DFT results

Q: What does GGA-PBEsol give for the step running along the [0001] direction on the (10-10) facet of Co in #194 ((4-1-30) vicinal slab, no reconstruction, step height 1 layer, terrace width 8.6 Å, short first interlayer spacing on the terrace, lowest-energy step-edge termination (PBEsol), minimum coordination number 7 at Co) (remark: the same calculation in r2SCAN+rVV10 missed its lab check)?
A: The step energy per repeat unit along the edge is 640 meV and the step energy per unit length is 161.6 meV/Å.